First-principles data

r²SCAN gives a (20-21) slab of Hf2GaN (P63/mmc, No. 194) a surface energy σ of 1.82 J m⁻². r²SCAN gives a (210) slab of YPt2Zn4 (P42/mnm, No. 136) a surface energy σ of 1.30 J m⁻². r²SCAN predicts that a (100) slab of L10 iron palladium has a surface energy σ of 1.94 J m⁻². r²SCAN predicts that a (11-23) slab of Rh2Ge3 (R-3c, No. 167) (another cut) has a surface energy σ of 1.05 J m⁻².